DFT results

Task: estimate the r2SCAN result for ZrHfN (No. 156) (spin-paired calculation).
Answer: volume per atom 16.0 Å³ per atom

Q: What does HSE06 give for HPOI3AsF6 (No. 62)?
A: The calculated band-gap energy is 3.29 eV.

Q: What does HSE06 give for struvite-type TlMgPO4·6H2O?
A: The calculated E_g^dir is 6.22 eV.

Task: estimate the r2SCAN result for Zn2AuSrGe (No. 107).
Answer: calculated band-gap energy 0.00 eV

Q: What does HSE06 give for PbTiB2O6 (No. 148)?
A: The calculated E_g^dir is 4.02 eV.

Q: What does r2SCAN give for the MgNa2Cl4 (011) surface (No. 55)?
A: The E_surf is 0.29 J/m^2.

Q: What does r2SCAN give for CuSr2O2Se (No. 123)?
A: The bulk modulus B_0 is 80 GPa.

Task: estimate the r2SCAN+rVV10 result for WBi6O12 (No. 148).
Answer: volume per atom 15.2 Å³ per atom

Q: What does r2SCAN give for the rubidium telluride (10-10) surface (No. 194)?
A: The E_surf is 0.21 J/m^2.

Q: What does r2SCAN give for potassium superoxide (No. 15) (remark: the magnetic order is undecided)?
A: The maximum on-site magnetic moment is 0.32 μ_B, the saturation magnetization is 0.20 T and the magnetic energy difference ΔE = E_other − E_FM (lowest-energy other order) is 0.0 meV per magnetic atom.

Task: estimate the r2SCAN result for Cu2SrBaO4 (No. 123).
Answer: bulk modulus B_0 118 GPa

Q: What does r2SCAN give for Cr5SiB2 (No. 140)?
A: The calculated band-gap energy is 0.00 eV.